First-principles data

M-type LuO4Ta, native Lu interstitial (Lu_i), in the growth that favours it most by r²SCAN with HSE06 band edges -> formation energy with the Fermi level at midgap 2.52 eV